First-principles data

monoclinic Zn3Cd3MgO7 (#8), ε_[001] = -0.8%, uniaxial; PBE; lattice constant a: 14.91 Å; lattice constant b: 3.408 Å; lattice constant c: 8.337 Å; density: 5.636 g/cm³; mean distance to the nearest neighbour: 2.056 Å; shortest distance from Zn to its first shell of neighbours: 1.987 Å